Formula; System; Theory; Mean Bader charge of the F bonded to it (before the kick) [e]; Mean Bader charge of the Hf bonded to it (before the kick) [e]; Mean Bader charge of the O bonded to it (before the kick) [e]
initially bare monoclinic HfO2(-111), then modified (O replaced by 2 F: 0.8 per nm²); recoil ejection of HfF from the surface, kick along the outward normal to the group HfF as a whole with ligands that it shared with its neighbours, which has 5 Hf-O, 1 Hf-F and 1 F-Hf bonds to the surface and whose Hf lies 1.23 Å below the highest atom, 1.31 nm² cell at 0 K; DFT (r2SCAN); -0.76; 2.64; -1.30